Calculated properties

Ti2VSi2C5 (No. 156)
functional: r2SCAN+SOC
density of states within about 0.2 eV of the Fermi level: 0.376 states/eV per atom
largest spin moment on one atom: 0.579 μB
largest orbital moment on one atom, in size: 0.021 μB

ZnGeSb (No. 164)
functional: PET-MAD-S 1.6 (machine-learned potential)
volume: 26.8 Å³ per atom

Mo2Se (P-3m1)
functional: OFR2
remark: doubtful: it includes the strain energy of another functional's geometry
formation energy: 0.20 eV per atom

Fe2Co4Si3Ge (Pmm2)
functional: DFT-PBEsol
density of states within about 0.2 eV of the Fermi level: 0.757 states/eV per atom
spin polarisation near the Fermi level: -27.38 %
largest spin moment on one atom: 1.970 μB

quaternary Heusler CoFeCrGe (No. 216), -0.8% (001) biaxial strain
functional: DFT (LDA)
orbital moment of the most magnetic element: -0.008 μB
energy relative to the unstrained cell: 0.471 meV/atom
mean in-plane stress, positive in tension: -0.814 GPa

BaCaMnCoO5 (I4/mmm)
functional: DFT (r2SCAN)
calculated band gap: 0.00 eV

magnesium orthogermanate (Mg2GeO4) (No. 122)
functional: DFT (LDA)
remark: doubtful
hole mass (harmonic mean over directions): 3.089 m_e

ordered W0.5Mo0.5Te2, ultrathin sheet
functional: optB88-vdW
density of states within about 0.2 eV of the Fermi level: 0.152 states/eV per atom